Simulation summary

At the PBE0-D3(BJ)/SMD//B3LYP-D4 with 12 explicit outer waters level, [MoO₂(C₂H₄NO₂)(C₂H₅NO₂)(OH)] = [MoO₃(C₂H₄NO₂)(C₂H₅NO₂)]⁻ + H⁺ in aqueous solution (ligand, in any protonation state: glycinate) (remark: the same calculation in ωB97M-V/SMD missed its lab check; the method's mean absolute error on like measurements is 2.2 log units) shows a pK_a at 25 °C of 0.5. According to PBE0-D3(BJ)/SMD//B3LYP-D4 with 12 explicit outer waters, the aqueous equilibrium [Cu(C6H5N3)(H2O)5]²⁺ ⇌ [Cu(C6H4N3)(H2O)4]⁺ + H2O + H⁺ (ligand, in any protonation state: benzotriazole) (remark: the same calculation in ωB97M-V/SMD missed its lab check; the method's mean absolute error on like measurements is 2.2 log units) has a pK_a at 25 °C of 0.6. According to ωB97M-V/SMD//B3LYP-D4 with 12 explicit outer waters, the aqueous equilibrium [SeO2(OH)]⁻ ⇌ [SeO3]²⁻ + H⁺ (remark: this method missed its lab check; the method's mean absolute error on like measurements is 1.6 log units) has a pK_a at 25 °C of 8.5 and a standard reaction free energy ΔG° at 25 °C of 48.3 kJ/mol. At the ωB97M-V/SMD//B3LYP-D4 with 12 explicit outer waters plus a DLPNO-CCSD(T) correction found without them level, the loss of H⁺ from [Ga(OH)(H₂O)₅]²⁺ to form [Ga(OH)₂(H₂O)₄]⁺ in aqueous solution (remark: the same calculation in ωB97M-V/SMD missed its lab check; the method's mean absolute error on like measurements is 1.9 log units; a structure keeps a stray imaginary mode) shows a pK_a at 25 °C of 3.7. At the PBE0-D3(BJ)/SMD//B3LYP-D4 with 12 explicit outer waters level, the loss of H⁺ from [Zn(C₆H₅N₃)(H₂O)₅]²⁺ to form [Zn(C₆H₄N₃)(H₂O)₅]⁺ in aqueous solution (ligand, in any protonation state: benzotriazole) (remark: the same calculation in ωB97M-V/SMD missed its lab check; the method's mean absolute error on like measurements is 2.2 log units) shows a pK_a at 25 °C of 2.5. At the DLPNO-CCSD(T)/CBS//B3LYP-D4 plus ωB97M-V/SMD solvation with no outer waters and a literature proton hydration energy level, the aqueous equilibrium HS⁻ ⇌ S²⁻ + H⁺ (ligand, in any protonation state: sulfide) (remark: the same calculation in ωB97M-V/SMD missed its lab check; the method's mean absolute error on like measurements is 3.2 log units) shows a pK_a at 25 °C of 39.5. According to LC-ωPBE-D3(BJ)/SMD//B3LYP-D4 with no outer waters and a literature proton hydration energy, [Ru(HO₂)(OH)₃(H₂O)₂] = [Ru(HO₂)(OH)₄(H₂O)]⁻ + H⁺ in aqueous solution (ligand, in any protonation state: peroxide) (remark: the same calculation in ωB97M-V/SMD missed its lab check; the method's mean absolute error on like measurements is 4.1 log units) has a pK_a at 25 °C of 8.1. According to r2SCAN-D4/SMD//B3LYP-D4 with no outer waters and a literature proton hydration energy, the formation of neutral [ZnF(OH)(H₂O)₃] plus H₂O and H⁺ from the [ZnF(H₂O)₅]⁺ cation in water (remark: the same calculation in ωB97M-V/SMD missed its lab check; the method's mean absolute error on like measurements is 4.0 log units) has a pK_a at 25 °C of 9.4. At the ωB97M-V/SMD//B3LYP-D4 with no outer waters and a literature proton hydration energy level, the ionization equilibrium [Ta(O₂)(OH)₄(H₂O)]⁻ ⇌ H⁺ + [Ta(O₂)(OH)₅]²⁻ in water (ligand, in any protonation state: peroxide) (remark: this method missed its lab check; the method's mean absolute error on like measurements is 4.1 log units) shows a pK_a at 25 °C of 7.9 and a standard reaction free energy ΔG° at 25 °C of 44.9 kJ/mol. According to LC-ωPBE-D3(BJ)/SMD//B3LYP-D4 with no outer waters and a literature proton hydration energy, the loss of H⁺ from [Fe(NO₃)(H₂O)₅]²⁺ to form [Fe(NO₃)(OH)(H₂O)₄]⁺ in aqueous solution (ligand, in any protonation state: nitrate) (remark: the same calculation in ωB97M-V/SMD missed its lab check; the method's mean absolute error on like measurements is 4.1 log units; a structure keeps a stray imaginary mode) has a pK_a at 25 °C of -4.1. At the ωB97M-V/SMD//B3LYP-D4 with 12 explicit outer waters level, the ionization equilibrium [VO(O₂)(OH)₂]⁻ ⇌ H⁺ + [VO₂(O₂)(OH)]²⁻ in water (ligand, in any protonation state: peroxide) (remark: this method missed its lab check; the method's mean absolute error on like measurements is 1.6 log units) shows a pK_a at 25 °C of 6.2 and a standard reaction free energy ΔG° at 25 °C of 35.2 kJ/mol. According to DLPNO-CCSD(T)/CBS//B3LYP-D4 plus ωB97M-V/SMD solvation with no outer waters and a literature proton hydration energy, the aqueous equilibrium [SnCl2(H2O)2] ⇌ [SnCl2(OH)]⁻ + H2O + H⁺ (remark: the same calculation in ωB97M-V/SMD missed its lab check; the method's mean absolute error on like measurements is 4.4 log units) has a pK_a at 25 °C of 3.4. At the LC-ωPBE-D3(BJ)/SMD//B3LYP-D4 with no outer waters and a literature proton hydration energy level, the reaction [Mn(NO₃)(H₂O)₅]⁺(aq) ⇌ [Mn(NO₃)(OH)(H₂O)₄](aq) + H⁺(aq) (ligand, in any protonation state: nitrate) (remark: the same calculation in ωB97M-V/SMD missed its lab check; the method's mean absolute error on like measurements is 4.1 log units) shows a pK_a at 25 °C of 12.2. At the DLPNO-CCSD(T)/CBS//B3LYP-D4 plus ωB97M-V/SMD solvation with no outer waters and a literature proton hydration energy level, the ionization equilibrium [CrO₂(O₂)(OH)]⁻ ⇌ H⁺ + [CrO₃(O₂)]²⁻ in water (ligand, in any protonation state: peroxide) (remark: the same calculation in ωB97M-V/SMD missed its lab check; the method's mean absolute error on like measurements is 4.4 log units; a large T1 diagnostic) shows a pK_a at 25 °C of 21.1. At the ωB97M-V/SMD//B3LYP-D4 with no outer waters and a literature proton hydration energy level, the formation of [Pb(C₃H₄N₂)(OH)(H₂O)₂]⁺(aq) from [Pb(C₃H₄N₂)(H₂O)₄]²⁺(aq) with release of H⁺ and H₂O into solution (ligand, in any protonation state: pyrazole) (remark: this method missed its lab check; the method's mean absolute error on like measurements is 4.1 log units) shows a pK_a at 25 °C of 3.1 and a standard reaction free energy ΔG° at 25 °C of 17.8 kJ/mol. According to ωB97M-V/SMD//B3LYP-D4 with no outer waters and a literature proton hydration energy, the reaction [Pt(OH)₃(H₂O)₃]⁺(aq) ⇌ [Pt(OH)₄(H₂O)₂](aq) + H⁺(aq) (remark: this method missed its lab check; the method's mean absolute error on like measurements is 4.1 log units) has a pK_a at 25 °C of 0.3 and a standard reaction free energy ΔG° at 25 °C of 1.5 kJ/mol. According to r2SCAN-D4/SMD//B3LYP-D4 with no outer waters and a literature proton hydration energy, the aqueous equilibrium [CoCl5(H2O)]²⁻ ⇌ [CoCl5(OH)]³⁻ + H⁺ (remark: the same calculation in ωB97M-V/SMD missed its lab check; the method's mean absolute error on like measurements is 4.0 log units; a closed shell was kept, though an open one is lower; a species may have a lower form) has a pK_a at 25 °C of 18.1. At the r2SCAN-D4/SMD//B3LYP-D4 with no outer waters and a literature proton hydration energy level, C₅H₆N⁺ = C₅H₅N + H⁺ in aqueous solution (ligand, in any protonation state: pyridine) (remark: the same calculation in ωB97M-V/SMD missed its lab check; the method's mean absolute error on like measurements is 3.4 log units) shows a pK_a at 25 °C of 5.1. At the PBE0-D3(BJ)/SMD//B3LYP-D4 with 12 explicit outer waters level, H⁺ release from [Ru(NH₃)₂(H₂O)₄]³⁺ to form [Ru(NH₃)₂(OH)(H₂O)₃]²⁺ in aqueous solution (remark: the same calculation in ωB97M-V/SMD missed its lab check; the method's mean absolute error on like measurements is 2.2 log units) shows a pK_a at 25 °C of 1.0. At the PBE0-D3(BJ)/SMD//B3LYP-D4 with no outer waters and a literature proton hydration energy level, the aqueous equilibrium C10H17N2O8⁺ ⇌ C10H16N2O8 + H⁺ (ligand, in any protonation state: ethylenediaminetetraacetate) (remark: the same calculation in ωB97M-V/SMD missed its lab check; the method's mean absolute error on like measurements is 3.8 log units) shows a pK_a at 25 °C of 2.4. According to PBE0-D3(BJ)/SMD//B3LYP-D4 with no outer waters and a literature proton hydration energy, the aqueous equilibrium [Ca(OH)(H2O)6]⁺ + H2O ⇌ [Ca(OH)2(H2O)6] + H⁺ (remark: the same calculation in ωB97M-V/SMD missed its lab check; the method's mean absolute error on like measurements is 4.1 log units) has a pK_a at 25 °C of 17.3. According to r2SCAN-D4/SMD//B3LYP-D4 with 12 explicit outer waters, the reaction [Mn(OH)(H₂O)₅]⁺(aq) ⇌ [Mn(OH)₂(H₂O)₄](aq) + H⁺(aq) (remark: the same calculation in ωB97M-V/SMD missed its lab check; the method's mean absolute error on like measurements is 2.6 log units) has a pK_a at 25 °C of 8.6. According to r2SCAN-D4/SMD//B3LYP-D4 with 12 explicit outer waters, the formation of [Fe(NH₃)₂(OH)(H₂O)₂]⁺(aq) from [Fe(NH₃)₂(H₂O)₄]²⁺(aq) with release of H⁺ and H₂O into solution (remark: the same calculation in ωB97M-V/SMD missed its lab check; the method's mean absolute error on like measurements is 2.6 log units) has a pK_a at 25 °C of 4.9. At the ωB97M-V/C-PCM//B3LYP-D4 with no outer waters and a literature proton hydration energy level, the dissociation C₃H₆O₃ ⇌ C₃H₅O₃⁻ + H⁺ in water (ligand, in any protonation state: L-lactate) (remark: the same calculation in ωB97M-V/SMD missed its lab check) shows a pK_a at 25 °C of 5.6. According to ωB97M-V/SMD//B3LYP-D4 with 12 explicit outer waters, [Ti(C₂H₄NO₂)(OH)₃(H₂O)] = [TiO(C₂H₄NO₂)(OH)₂(H₂O)]⁻ + H⁺ in aqueous solution (ligand, in any protonation state: glycinate) (remark: this method missed its lab check; the method's mean absolute error on like measurements is 1.6 log units) has a pK_a at 25 °C of 7.6 and a standard reaction free energy ΔG° at 25 °C of 43.5 kJ/mol. According to ωB97M-V/SMD//B3LYP-D4 with 12 explicit outer waters, [In(C₂H₆O₇P₂)(OH)(H₂O)₃] = [In(C₂H₅O₇P₂)(OH)(H₂O)₃]⁻ + H⁺ in aqueous solution (ligand, in any protonation state: 1-hydroxyethane-1,1-diphosphonate) (remark: this method missed its lab check; the method's mean absolute error on like measurements is 1.6 log units) has a pK_a at 25 °C of 2.9 and a standard reaction free energy ΔG° at 25 °C of 16.8 kJ/mol. According to ωB97M-V/SMD//B3LYP-D4 with 12 explicit outer waters, the loss of H⁺ from [Fe(NH₃)₃(H₂O)₃]²⁺ to form [Fe(NH₃)₃(OH)(H₂O)₂]⁺ in aqueous solution (remark: this method missed its lab check; the method's mean absolute error on like measurements is 1.6 log units) has a pK_a at 25 °C of 8.1 and a standard reaction free energy ΔG° at 25 °C of 46.4 kJ/mol. At the ωB97M-V/SMD//B3LYP-D4 with 12 explicit outer waters plus a DLPNO-CCSD(T) correction found without them level, the reaction [VOCl(OH)(H₂O)₃]⁺(aq) ⇌ [VO₂Cl(H₂O)₃](aq) + H⁺(aq) (remark: the same calculation in ωB97M-V/SMD missed its lab check; the method's mean absolute error on like measurements is 1.9 log units) shows a pK_a at 25 °C of -5.1. According to PBE0-D3(BJ)/SMD//B3LYP-D4 with 12 explicit outer waters, the dissociation C₄H₄O₄ ⇌ C₄H₃O₄⁻ + H⁺ in water (ligand, in any protonation state: maleate) (remark: the method's mean absolute error on like measurements is 1.6 log units) has a pK_a at 25 °C of 1.1. At the PBE0-D3(BJ)/SMD//B3LYP-D4 with no outer waters and a literature proton hydration energy level, the acid dissociation [BiF₂(H₂O)₅]⁺ ⇌ [BiF₂(OH)(H₂O)₂] + 2 H₂O + H⁺ in water (remark: the same calculation in ωB97M-V/SMD missed its lab check; the method's mean absolute error on like measurements is 4.1 log units) shows a pK_a at 25 °C of 0.8. At the r2SCAN-D4/SMD//B3LYP-D4 with no outer waters and a literature proton hydration energy level, H⁺ release from [Ru(C₂H₇NO)(H₂O)₄]³⁺ to form [Ru(C₂H₆NO)(H₂O)₄]²⁺ in aqueous solution (ligand, in any protonation state: ethanolamine) (remark: the same calculation in ωB97M-V/SMD missed its lab check; the method's mean absolute error on like measurements is 4.0 log units) shows a pK_a at 25 °C of -7.6. At the ωB97M-V/SMD//B3LYP-D4 with no outer waters and a literature proton hydration energy level, the formation of [Sb(OH)₂(H₂O)₂]⁺(aq) from [Sb(OH)(H₂O)₄]²⁺(aq) with release of H⁺ and H₂O into solution (remark: this method missed its lab check; the method's mean absolute error on like measurements is 4.1 log units) shows a pK_a at 25 °C of -10.0 and a standard reaction free energy ΔG° at 25 °C of -56.9 kJ/mol.